zincblende indium antimonide, +0.8% biaxial strain in the (110) plane by SG4 -> energy relative to the unstrained structure 1.019 meV atom⁻¹, average of the two in-plane principal stresses (tension taken as positive) 0.614 GPa
ordered Mg₀.₂₅Zn₀.₇₅O (space group Pmc2₁), +3% shear strain between [010] and [001] by PET-MAD-S 1.6 (machine-learned potential) -> energy relative to the unstrained structure 1.299 meV atom⁻¹, shear stress 1.200 GPa
beta-arsenic telluride, +1.5% biaxial strain in the (0001) plane by r2SCAN+D3(BJ) -> energy relative to the unstrained structure 3.462 meV atom⁻¹, average of the two in-plane principal stresses (tension taken as positive) 1.298 GPa
Ta₂Nb₄As₃Bi₃ (space group Cm), +1.5% biaxial strain in the (100) plane by PET-OMat-S (machine-learned potential) -> energy relative to the unstrained structure 6.151 meV atom⁻¹, average of the two in-plane principal stresses (tension taken as positive) 3.144 GPa
Mn6NiBi2 (space group P-62m), -2% biaxial strain in the (10-10) plane by MACE-MPA-0 (machine-learned potential) -> energy relative to the unstrained structure 2.862 meV atom⁻¹, average of the two in-plane principal stresses (tension taken as positive) -1.508 GPa
NiSiP₂ (space group P4̄m2), -1% biaxial strain in the (001) plane by MACE-MPA-0 (machine-learned potential) -> energy relative to the unstrained structure 0.546 meV atom⁻¹, average of the two in-plane principal stresses (tension taken as positive) -0.499 GPa
Zn₃Cd₂S₂Te₃ (space group R3m), +1% biaxial strain in the (0001) plane by PET-OMat-S+D3(BJ) (machine-learned potential) -> energy relative to the unstrained structure 1.620 meV atom⁻¹, average of the two in-plane principal stresses (tension taken as positive) 0.932 GPa
BAl₆P₂As₅ (space group Imm2), -0.5% biaxial strain in the (001) plane by PET-MAD-S 1.6+D3(BJ) (machine-learned potential) -> energy relative to the unstrained structure 0.423 meV atom⁻¹, average of the two in-plane principal stresses (tension taken as positive) -0.668 GPa